DFT results

formula, space group, system, method, remark, result
InAlAs2, R3m, electrons, r2SCAN + spin-orbit coupling, -, Seebeck coefficient at 900 K (doping 1e+18 per cm³) -394 μV/K; Seebeck coefficient at 900 K (doping 1e+19 per cm³) -234 μV/K; Seebeck coefficient at 900 K (doping 1e+20 per cm³) -162 μV/K
double perovskite Ba2YSbO6, "Fm-3m, No. 225", conduction-band electrons, r2SCAN + spin-orbit coupling, -, Seebeck coefficient at 900 K (doping 1e+18 per cm³) -624 μV/K; Seebeck coefficient at 900 K (doping 1e+19 per cm³) -428 μV/K; Seebeck coefficient at 900 K (doping 1e+20 per cm³) -250 μV/K; Seebeck coefficient at 900 K (doping 1e+21 per cm³) -112 μV/K
triclinic In2O(PO4), "P-1, No. 2", mobile holes (h⁺), HSE06 + spin-orbit coupling, -, Seebeck coefficient at 900 K (doping 1e+18 per cm³) 790 μV/K; Seebeck coefficient at 900 K (doping 1e+19 per cm³) 591 μV/K; Seebeck coefficient at 900 K (doping 1e+20 per cm³) 393 μV/K; Seebeck coefficient at 900 K (doping 1e+21 per cm³) 194 μV/K
pseudowollastonite-type BaGeO3, -, conduction-band electrons, r2SCAN + spin-orbit coupling, -, Seebeck coefficient at 900 K (doping 1e+18 per cm³) -538 μV/K; Seebeck coefficient at 900 K (doping 1e+19 per cm³) -341 μV/K; Seebeck coefficient at 900 K (doping 1e+20 per cm³) -158 μV/K
orthorhombic CaZn3O4, "Amm2, No. 38", mobile holes (h⁺), HSE06 + spin-orbit coupling, -, Seebeck coefficient at 900 K (doping 1e+18 per cm³) 830 μV/K; Seebeck coefficient at 900 K (doping 1e+19 per cm³) 632 μV/K; Seebeck coefficient at 900 K (doping 1e+20 per cm³) 435 μV/K; Seebeck coefficient at 900 K (doping 1e+21 per cm³) 243 μV/K
L-SbOF, -, mobile holes (h⁺), HSE06 + spin-orbit coupling, -, Seebeck coefficient at 900 K (doping 1e+18 per cm³) 666 μV/K; Seebeck coefficient at 900 K (doping 1e+19 per cm³) 468 μV/K; Seebeck coefficient at 900 K (doping 1e+20 per cm³) 273 μV/K; Seebeck coefficient at 900 K (doping 1e+21 per cm³) 103 μV/K
tetragonal LaAgTiO4, "P4/nmm, No. 129", mobile holes (h⁺), r2SCAN + spin-orbit coupling, -, Seebeck coefficient at 900 K (doping 1e+18 per cm³) 795 μV/K; Seebeck coefficient at 900 K (doping 1e+19 per cm³) 597 μV/K; Seebeck coefficient at 900 K (doping 1e+20 per cm³) 400 μV/K; Seebeck coefficient at 900 K (doping 1e+21 per cm³) 209 μV/K
YScO3, Ibca, holes, r2SCAN + spin-orbit coupling, -, Seebeck coefficient at 900 K (doping 1e+18 per cm³) 826 μV/K; Seebeck coefficient at 900 K (doping 1e+19 per cm³) 628 μV/K; Seebeck coefficient at 900 K (doping 1e+20 per cm³) 429 μV/K; Seebeck coefficient at 900 K (doping 1e+21 per cm³) 232 μV/K
MgTi2O5, C2/c, holes, r2SCAN + spin-orbit coupling, -, Seebeck coefficient at 900 K (doping 1e+18 per cm³) 838 μV/K; Seebeck coefficient at 900 K (doping 1e+19 per cm³) 640 μV/K; Seebeck coefficient at 900 K (doping 1e+20 per cm³) 442 μV/K; Seebeck coefficient at 900 K (doping 1e+21 per cm³) 245 μV/K
hexagonal Sc2(SeO3)3, "P63/m, No. 176", mobile holes (h⁺), HSE06 + spin-orbit coupling, "The holes are so heavy that they may hop rather than move in bands, which the calculation assumes", Seebeck coefficient at 900 K (doping 1e+18 per cm³) 833 μV/K; Seebeck coefficient at 900 K (doping 1e+19 per cm³) 635 μV/K; Seebeck coefficient at 900 K (doping 1e+20 per cm³) 436 μV/K; Seebeck coefficient at 900 K (doping 1e+21 per cm³) 236 μV/K
monoclinic Bi4V2O11, "Cm, No. 8", mobile holes (h⁺), r2SCAN + spin-orbit coupling, -, Seebeck coefficient at 900 K (doping 1e+18 per cm³) 788 μV/K; Seebeck coefficient at 900 K (doping 1e+19 per cm³) 590 μV/K; Seebeck coefficient at 900 K (doping 1e+20 per cm³) 392 μV/K; Seebeck coefficient at 900 K (doping 1e+21 per cm³) 196 μV/K
monoclinic Pb2CdO2Cl2, "C2/m, No. 12", conduction-band electrons, HSE06 + spin-orbit coupling, -, Seebeck coefficient at 900 K (doping 1e+18 per cm³) -617 μV/K; Seebeck coefficient at 900 K (doping 1e+19 per cm³) -419 μV/K; Seebeck coefficient at 900 K (doping 1e+20 per cm³) -226 μV/K; Seebeck coefficient at 900 K (doping 1e+21 per cm³) -69 μV/K